compound & symmetry & system & method & remark & formation energy E_f [eV] \\
\hline
Na3MoO3F3 & R3, rhombohedral & neutral vacant fluorine site, 30-atom supercell, referenced to the pure elements & LDA & doubtful: it includes the strain energy of another functional's geometry & 5.8 \\
Ge4S2SeTe & R3m & neutral Se-on-Te antisite, 32-atom cell, from the pure elements & r²SCAN+SOC & doubtful: it includes the strain energy of another functional's geometry & -0.4 \\
TaRu5Al4 & P-1, triclinic & neutral vacant aluminum site (site 1 of 2), 30-atom supercell, referenced to the pure elements & SevenNet-l3i5 (machine-learned potential) & - & 4.0 \\
Mg3Zn4O7 & Imm2, orthorhombic & neutral vacant zinc site (site 1 of 2), 28-atom supercell, referenced to the pure elements & r²SCAN+D3(BJ)-ATM & doubtful: it includes the strain energy of another functional's geometry & 6.5 \\
Zn7S5Te2 & Cm, monoclinic & neutral vacant zinc site (site 3 of 7), 28-atom supercell, referenced to the pure elements & HSE & doubtful: it includes the strain energy of another functional's geometry & 3.7 \\
Ba2ZnReO6 & Fm-3m, cubic & neutral vacant rhenium site, 40-atom supercell, referenced to the pure elements & r²SCAN & - & 8.8 \\
Sc2Au3In & P-3m1, trigonal & neutral vacant scandium site (next to 8 Au and 6 In), 36-atom supercell, referenced to the pure elements & HSE & doubtful: it includes the strain energy of another functional's geometry & 2.7 \\
Sc3RuPt2 & P4/mmm & neutral Ru-on-Pt antisite, 24-atom cell, from the pure elements & HSE & doubtful: it includes the strain energy of another functional's geometry & 1.1 \\
Ti3GaC & Pm-3m, cubic & neutral vacant carbon site, 40-atom supercell, referenced to the pure elements & HSE & doubtful: it includes the strain energy of another functional's geometry & 2.4 \\
Nb2W2S3Se5 & Pm, monoclinic & neutral vacant tungsten site (next to 2 S and 4 Se), 24-atom supercell, referenced to the pure elements & rev-vdW-DF2 & doubtful: it includes the strain energy of another functional's geometry & 4.0 \\
MgCd3Te4 & I-42m & neutral Cd vacancy (site 2 of 2), 32-atom cell, from the pure elements & HSE & doubtful: it includes the strain energy of another functional's geometry & 3.7 \\
Cd7HgSe7Te & Cm & neutral Se vacancy (site 6 of 7), 32-atom cell, from the pure elements & r²SCAN+SOC & doubtful: it includes the strain energy of another functional's geometry & 2.0 \\
Ta3Bi2S6 & P63/mcm, hexagonal & neutral oxygen interstitial, 44-atom supercell, referenced to the pure elements & MACE-MPA-0 (machine-learned potential) & - & -1.1 \\
HfCoAl5 & P4/mmm, tetragonal & neutral vacant aluminum site (11-fold site), 28-atom supercell, referenced to the pure elements & TM & doubtful: it includes the strain energy of another functional's geometry & 2.3 \\
SrMg2WN4 & Pmn21 & neutral Mg interstitial, 32-atom cell, from the pure elements & r²SCAN+D3(BJ) & - & 4.5 \\
In2Ga2SeTe3 & P3m1 & neutral Se vacancy, 32-atom cell, from the pure elements & PET-OMat-S+D3(BJ) (machine-learned potential) & - & 2.5 \\
Si11C & P-4m2, tetragonal & neutral vacant silicon site (site 5 of 6), Si-rich environment, 48 atoms per supercell & PET-MAD-S 1.6 (machine-learned potential) & - & 3.5 \\
Li3H3N2 & Pm, monoclinic & neutral vacant hydrogen site (site 1 of 2), 32-atom supercell, referenced to the pure elements & GGA-PBEsol & - & 2.5 \\
Sr2NiCuAs2 & P-6m2, hexagonal & neutral vacant arsenic site (next to 3 Ni), 24-atom supercell, referenced to the pure elements & GGA-PBEsol & - & 3.8 \\
Pt9AuCu2 & P4/mmm, tetragonal & neutral vacant platinum site (site 4 of 4), 48-atom supercell, referenced to the pure elements & PET-OMat-S (machine-learned potential) & - & 1.1 \\
BaCaGa2Si2 & P63/mmc, hexagonal & neutral vacant gallium site, 36-atom supercell, referenced to the pure elements & r²SCAN-L & doubtful: it includes the strain energy of another functional's geometry & 1.3 \\
YZr11 & P6/mmm, hexagonal & neutral vacant zirconium site (next to 2 Y and 10 Zr), Zr-rich environment, 36 atoms per supercell & r²SCAN & - & 2.4 \\
CsKZnSn & Ama2 & neutral Sn vacancy, 32-atom cell, from the pure elements & GGA-PBEsol & - & 1.8 \\
HfTa4Nb2C7 & C2/m, monoclinic & neutral antisite tantalum on the niobium sublattice, 28-atom supercell, referenced to the pure elements & r²SCAN+SOC & doubtful: it includes the strain energy of another functional's geometry & -0.1 \\
Ti2Pd3Te8Se2 & P3m1, trigonal & neutral antisite titanium on the palladium sublattice (site 3 of 3), 45-atom supercell, referenced to the pure elements & optB88-vdW & doubtful: it includes the strain energy of another functional's geometry & -1.4 \\
Rh4Sn3Sb & Pm, monoclinic & neutral boron interstitial, 32-atom supercell, referenced to the pure elements & HSE & doubtful: it includes the strain energy of another functional's geometry & 0.5 \\
ScPd5Sb & P4/mmm, tetragonal & neutral antisite scandium on the antimony sublattice, 28-atom supercell, referenced to the pure elements & LAK & doubtful: it includes the strain energy of another functional's geometry & -0.1 \\
Ba2Ga3Al & Fmmm & neutral Ba interstitial, 24-atom cell, from the pure elements & GGA-PBEsol & - & 1.3 \\
Pt2Pd4GeSi2 & P1, triclinic & neutral vacant silicon site (site 2 of 2), 27-atom supercell, referenced to the pure elements & GGA-PBEsol & - & 3.0 \\
orthorhombic Ga2Se3 & Imm2 & neutral Se interstitial, 45-atom cell, Se-rich & GGA-PBEsol & - & 1.2 \\
Ca2Au3Sn2 & C2/m, monoclinic & neutral vacant tin site (11-fold site), 42-atom supercell, referenced to the pure elements & N12 & doubtful: it includes the strain energy of another functional's geometry & 2.2 \\
SnGe2Si3N8 & R3m, rhombohedral & neutral vacant nitrogen site (next to 3 Si and 1 Sn), 28-atom supercell, referenced to the pure elements & HSE & doubtful: it includes the strain energy of another functional's geometry & 3.5 \\